Computed values

Ti3S5Se [Cm, #8] / r²SCAN+D3(BJ) / lowest optical phonon at the zone centre (negative if imaginary) 80.45 cm⁻¹
TaAl2 [P6222], at 10 GPa / SevenNet-0 (machine-learned potential) / lowest optical phonon at the zone centre (negative if imaginary) 34.11 cm⁻¹